DFT results

When Ag5Zr in P4/mmm, No. 123 is calculated with r²SCAN, the density ρ is 9.650 g/cm^3, the mean nearest-neighbour distance is 2.899 Å and the mean separation ⟨d⟩ between zirconium and its 12 closest neighbors is 3.014 Å.
When BiFeLa3 in R3m, No. 160 (+1% biaxial strain in the (0001) plane) is calculated with MACE-MPA-0 (machine-learned potential), the volume per atom is 30.2 A^3/atom.
We ran rVV10 on SeTe2 in P1 (-0.5% biaxial strain in the (001) plane) and found that its volume per atom is 32.0 A^3/atom.
We ran B3PW91 on LuNaO2 in R3m, No. 160 and found that its computed Eg (direct) is 5.526 eV.